{"formula": "Pb2RhHf6", "sg": "P-62m, #189", "xc": "vdW-DF-C09", "density of states within about 0.2 eV of the Fermi level [states/eV per atom]": 0.843}
{"formula": "AlV2C MAX phase", "xc": "GGA-PBEsol", "density of states within about 0.2 eV of the Fermi level [states/eV per atom]": 0.553}
{"formula": "PbAu4Ca5", "sg": "P4/mmm, #123", "xc": "HSE06 hybrid DFT", "remark": "doubtful", "density of states within about 0.2 eV of the Fermi level [states/eV per atom]": 0.376}
{"formula": "Zn4PbSe2Te3", "sg": "C2/m, #12", "case": "at p = 1.5 GPa", "xc": "GGA-PBEsol", "density of states within about 0.2 eV of the Fermi level [states/eV per atom]": 0.188}
{"formula": "Cu5PtCo", "sg": "R3m, #160", "xc": "r2SCAN meta-GGA", "density of states within about 0.2 eV of the Fermi level [states/eV per atom]": 0.408, "spin polarisation near the Fermi level [%]": -24.69, "largest spin moment on one atom [μB]": 1.976}
{"formula": "TaW2Cu", "sg": "Fm-3m", "xc": "GGA-PBEsol", "density of states within about 0.2 eV of the Fermi level [states/eV per atom]": 0.876}
{"formula": "Cu5AgRu2", "sg": "P3m1, #156", "case": "uniaxial strain ∥ [0001]: -1.5%", "xc": "r2SCAN meta-GGA", "density of states within about 0.2 eV of the Fermi level [states/eV per atom]": 0.751, "energy relative to the unstrained cell [meV/atom]": 2.196, "uniaxial stress, positive in tension [GPa]": -3.523}
{"formula": "Y2AsBi", "sg": "P4/mmm, #123", "xc": "r²SCAN+rVV10", "density of states within about 0.2 eV of the Fermi level [states/eV per atom]": 0.083}
{"formula": "Zn2WZr5", "sg": "I4/mmm, #139", "xc": "GGA-PBEsol", "density of states within about 0.2 eV of the Fermi level [states/eV per atom]": 1.060}
{"formula": "Sn3AgNi4Ca2", "sg": "P-4m2, #115", "xc": "r²SCAN+rVV10", "density of states within about 0.2 eV of the Fermi level [states/eV per atom]": 0.605}
{"formula": "ZrPd2NiSi4", "sg": "Pm", "case": "+0.75% biaxial strain in the (100) plane", "xc": "GGA-PBEsol", "density of states within about 0.2 eV of the Fermi level [states/eV per atom]": 0.372, "energy relative to the unstrained cell [meV/atom]": 0.899, "mean in-plane stress, positive in tension [GPa]": 1.361}
{"formula": "ZnMn3Ca4", "sg": "Pmm2, #25", "case": "at p = 4.5 GPa", "xc": "GGA-PBEsol", "density of states within about 0.2 eV of the Fermi level [states/eV per atom]": 0.904, "spin polarisation near the Fermi level [%]": -44.26, "largest spin moment on one atom [μB]": 3.356}